Calculated properties

DD-PBE0 on HSE06 geometries run on cubic GaP, vacancy on the phosphorus sublattice, charge 0, spin 1/2, about Cs symmetry, nucleus: P with 4 Ga at 2.35 to 2.37 Å, 2.36 Å from the atom with the most spin, mean of 2 alike (remark: this charge is never the stable one; the isotropic part lacks core polarization) finished: isotropic ³¹P hyperfine coupling a = 54.6 MHz, axial ³¹P hyperfine coupling b (A∥ = a + 2b) = 11.7 MHz